First-principles data

r2SCAN+D3(BJ)-ATM gives a neutral O vacancy (next to 4 Mg and 2 Zn) in Mg5Zn2O7 in C2/m (56-atom cell, from the pure elements) a defect formation enthalpy ΔHf of 6.16 eV.
DFT (PBEsol) gives a neutral Cs vacancy defect in B2 CsCl (supercell of 32 atoms, under chlorine-rich conditions) a defect formation enthalpy ΔHf of 0.78 eV.